Relaxed structures from a DFT study of the gas-phase protolysis MoH2(EtCp)2 + HI → MoH(EtCp)2I + H2

They can include metastable forms and fragments. Learned potentials proposed many of the starting structures.

A free molecule (14 C, 19 H, 1 I and 1 Mo atoms, singlet), relaxed in ωB97X-D3(BJ):
35
pbc="F F F"
Mo -0.703 -0.679 0.047
C 0.97 2.25 -2.151
H 1.819 2.598 -2.759
H 0.251 3.082 -2.08
H 1.342 2.032 -1.138
C 0.336 1.01 -2.773
H -0.036 1.254 -3.784
H 1.09 0.217 -2.902
C -0.814 0.434 -1.991
C -1.611 1.079 -0.989
H -1.485 2.1 -0.637
C -2.649 0.166 -0.61
H -3.459 0.386 0.08
C -2.49 -1.05 -1.354
H -3.12 -1.935 -1.314
C -1.376 -0.855 -2.205
H -0.974 -1.595 -2.891
C 3.021 -0.377 1.561
H 2.856 -0.58 0.492
H 3.961 0.183 1.675
H 3.15 -1.348 2.065
C 1.854 0.41 2.153
H 2.024 0.575 3.232
H 1.796 1.409 1.693
C 0.511 -0.255 2.008
C 0.242 -1.647 1.944
H 0.999 -2.424 1.887
C -1.166 -1.875 1.922
H -1.659 -2.845 1.922
C -1.781 -0.586 1.991
H -2.849 -0.398 2.062
C -0.751 0.412 2.014
H -0.89 1.49 2.088
H 0.724 0.086 -0.268
I 0.866 -2.722 -0.99

The reactants' complex (14 C, 21 H, 1 I and 1 Mo atoms, singlet), relaxed in ωB97X-D3(BJ):
37
pbc="F F F"
Mo 0.124 0.422 -0.398
C 2.915 -0.519 2.351
H 2.58 -1.259 1.608
H 3.815 -0.022 1.956
H 3.211 -1.054 3.267
C 1.805 0.485 2.647
H 2.17 1.233 3.374
H 0.951 -0.019 3.125
C 1.302 1.24 1.445
C 0.047 1.908 1.359
H -0.729 1.885 2.123
C -0.031 2.619 0.124
H -0.846 3.265 -0.195
C 1.195 2.368 -0.569
H 1.478 2.789 -1.532
C 2.013 1.509 0.239
H 3.016 1.161 0.001
C -2.428 -2.637 0.027
H -3.417 -3.046 0.284
H -2.028 -2.115 0.909
H -1.766 -3.49 -0.194
C -2.537 -1.684 -1.16
H -3.267 -0.89 -0.943
H -2.931 -2.228 -2.037
C -1.239 -1.048 -1.583
C 0.059 -1.626 -1.483
H 0.292 -2.572 -1
C 1.002 -0.768 -2.112
H 2.068 -0.959 -2.218
C 0.273 0.357 -2.619
H 0.693 1.181 -3.193
C -1.11 0.194 -2.283
H -1.933 0.849 -2.563
H -1.237 0.084 0.527
H 0.531 -0.807 0.647
I -3.754 1.995 0.061
H -2.289 1.199 0.007
